Task: estimate the HSE06//r2SCAN+rVV10 result for the removal of one surface atom as SiF4(g) on initially bare Si(111), with adatoms and rest atoms (2×2), after adsorbing 3.9 HF per nm² (1.53 nm² cell) (remark: not checked against measurements; a rebuilt layer, which a real surface needn't reach; an upper bound).
Answer: lowest removal energy found among the sites, with any ligands supplied by the surface 2.05 eV

Task: estimate the HSE06//r2SCAN+rVV10 result for the removal of one surface atom as GaF3(g) on GaN(0001) with F:Ga(top) = 3:4 after 1.0 HF per nm² have adsorbed (1.05 nm² supercell) (remark: not checked against measurements; an upper bound; the polar slab has an unscreened field).
Answer: lowest removal energy found among the sites, with any ligands supplied by the surface 4.91 eV